Simulation summary

Calculations on the aqueous conversion of [Zn(C6H5O)(H2O)5]⁺ (octahedral, singlet, ligand bound by 1 phenolic O) to [Zn(C6H5O)(H2O)3]⁺ (tetrahedral, singlet, ligand bound by 1 phenolic O) (balanced by liquid water; ligand, in any protonation state: phenolate) with LC-ωPBE-D3(BJ)/SMD//B3LYP-D4 with no outer waters (remark: not checked against measurements) yield a standard free energy change ΔG° at 25 °C of -0.3 kJ mol⁻¹.
Calculations on the aqueous conversion of [Cu(C2H4N4)(H2O)5]²⁺ (octahedral, doublet, ligand bound by 1 ring N, protonated at ring N) to [Cu(C2H4N4)(H2O)4]²⁺ (square pyramidal, doublet, ligand bound by 1 ring N, protonated at ring N) (balanced by liquid water; ligand, in any protonation state: 3-amino-1,2,4-triazole) with PBE0-D3(BJ)/SMD//B3LYP-D4 with no outer waters (remark: not checked against measurements) yield a standard free energy change ΔG° at 25 °C of 4.2 kJ mol⁻¹.
With PBE0-D3(BJ)/SMD//B3LYP-D4 with no outer waters, we obtain for the aqueous conversion of [Ca(C2H4NO2)(H2O)5]⁺ (pentagonal bipyramidal, singlet, ligand bound by 2 carboxyl O) to [Ca(C2H4NO2)(H2O)5]⁺ (pentagonal bipyramidal, singlet, ligand bound by 1 amine N and 1 carboxyl O) (ligand, in any protonation state: glycinate) (remark: not checked against measurements) a standard free energy change ΔG° at 25 °C of -3.4 kJ mol⁻¹.
With r2SCAN-D4/SMD//B3LYP-D4 with no outer waters, we obtain for the aqueous conversion of [Zn(C2H2N3)(H2O)5]⁺ (octahedral, singlet, ligand bound by 1 ring N) to [Zn(C2H3N3)(OH)(H2O)3]⁺ (trigonal bipyramidal, singlet, ligand bound by 1 ring N, protonated at ring N) (balanced by liquid water; ligand, in any protonation state: 1,2,3-triazole) (remark: not checked against measurements) a standard free energy change ΔG° at 25 °C of 18.8 kJ mol⁻¹.
Calculations on the aqueous conversion of [Cu(OH)3(H2O)] (square planar, singlet) to [Cu(OH)3(H2O)2] (square pyramidal, singlet) (balanced by liquid water) with r2SCAN-D4/SMD//B3LYP-D4 with no outer waters (remark: not checked against measurements) yield a standard free energy change ΔG° at 25 °C of 2.5 kJ mol⁻¹.
Calculations on the aqueous conversion of [Mn(C2H3O2)(H2O)4]⁺ (distorted octahedral, sextet, ligand bound by 2 carboxyl O) to [Mn(C2H3O2)(H2O)5]⁺ (octahedral, sextet, ligand bound by 1 carboxyl O) (balanced by liquid water; ligand, in any protonation state: acetate) with r2SCAN-D4/SMD//B3LYP-D4 with no outer waters (remark: not checked against measurements) yield a standard free energy change ΔG° at 25 °C of -0.6 kJ mol⁻¹.
With LC-ωPBE-D3(BJ)/SMD//B3LYP-D4 with no outer waters, we obtain for the aqueous conversion of [Fe(C2H3O2)2(H2O)4]⁺ (octahedral, sextet, ligand bound by 2 carboxyl O) to [Fe(C2H3O2)2(H2O)3]⁺ (octahedral, sextet, ligand bound by 3 carboxyl O) (balanced by liquid water; ligand, in any protonation state: acetate) (remark: not checked against measurements) a standard free energy change ΔG° at 25 °C of -0.7 kJ mol⁻¹.
Calculations on the aqueous conversion of [Co(CHO2)(H2O)5]⁺ (octahedral, quartet, ligand bound by 1 carboxyl O) to [Co(CHO2)(H2O)4]⁺ (octahedral, quartet, ligand bound by 2 carboxyl O) (balanced by liquid water; ligand, in any protonation state: formate) with r2SCAN-D4/SMD//B3LYP-D4 with no outer waters (remark: not checked against measurements) yield a standard free energy change ΔG° at 25 °C of 6.3 kJ mol⁻¹.
Calculations on the aqueous conversion of [Ti(C2O4)(OH)(H2O)3]⁺ (distorted octahedral, singlet, ligand bound by 2 carboxyl O) to [Ti(C2O4)(OH)(H2O)4]⁺ (pentagonal bipyramidal, singlet, ligand bound by 2 carboxyl O) (balanced by liquid water; ligand, in any protonation state: oxalate) with ωB97M-V/SMD//B3LYP-D4 with no outer waters (remark: not checked against measurements) yield a standard free energy change ΔG° at 25 °C of 11.1 kJ mol⁻¹.
With LC-ωPBE-D3(BJ)/SMD//B3LYP-D4 with no outer waters, we obtain for the aqueous conversion of [Mn(NH3)3(H2O)3]²⁺ (octahedral, sextet) to [Mn(NH3)3(H2O)]²⁺ (tetrahedral, sextet) (balanced by liquid water) (remark: not checked against measurements) a standard free energy change ΔG° at 25 °C of 9.1 kJ mol⁻¹.
Calculations on the aqueous conversion of [Sb(C2H4NO2)(OH)2(H2O)] (roughly square pyramidal, singlet, ligand bound by 1 amine N and 1 carboxyl O) to [Sb(C2H4NO2)(OH)2] (seesaw, singlet, ligand bound by 1 amine N and 1 carboxyl O) (balanced by liquid water; ligand, in any protonation state: glycinate) with ωB97M-V/SMD//B3LYP-D4 with no outer waters (remark: not checked against measurements) yield a standard free energy change ΔG° at 25 °C of -9.8 kJ mol⁻¹.
Calculations on the aqueous conversion of [Sb(OH)(H2O)4]²⁺ (distorted square pyramidal, singlet) to [Sb(OH)(H2O)5]²⁺ (pentagonal pyramidal, singlet) (balanced by liquid water) with PBE0-D3(BJ)/SMD//B3LYP-D4 with no outer waters (remark: not checked against measurements) yield a standard free energy change ΔG° at 25 °C of 0.1 kJ mol⁻¹.
Calculations on the aqueous conversion of [Ti(C2O4)(OH)2(H2O)2] (distorted octahedral, singlet, ligand bound by 2 carboxyl O) to [TiO(C2O4)(H2O)4] (pentagonal bipyramidal, singlet, ligand bound by 2 carboxyl O) (balanced by liquid water; ligand, in any protonation state: oxalate) with r2SCAN-D4/SMD//B3LYP-D4 with no outer waters (remark: not checked against measurements) yield a standard free energy change ΔG° at 25 °C of 32.2 kJ mol⁻¹.
Calculations on the aqueous conversion of C6H8NO6⁻ (singlet, protonated at amine N and carboxyl O) to C6H8NO6⁻ (singlet, closed by a hydrogen bond from an acidic OH to another of its oxygens, protonated at carboxyl O ×2) (ligand, in any protonation state: nitrilotriacetate) with LC-ωPBE-D3(BJ)/SMD//B3LYP-D4 with no outer waters (remark: not checked against measurements) yield a standard free energy change ΔG° at 25 °C of -4.6 kJ mol⁻¹.
With r2SCAN-D4/SMD//B3LYP-D4 with no outer waters, we obtain for the aqueous conversion of [Ag(NH3)(H2O)3]⁺ (roughly tetrahedral, singlet) to [Ag(NH3)(H2O)2]⁺ (T-shaped, singlet) (balanced by liquid water) (remark: not checked against measurements) a standard free energy change ΔG° at 25 °C of -7.3 kJ mol⁻¹.
Calculations on the aqueous conversion of [FeF2(H2O)4] (octahedral, quintet) to [FeF2(H2O)3] (square pyramidal, quintet) (balanced by liquid water) with PBE0-D3(BJ)/SMD//B3LYP-D4 with no outer waters (remark: not checked against measurements) yield a standard free energy change ΔG° at 25 °C of -2.4 kJ mol⁻¹.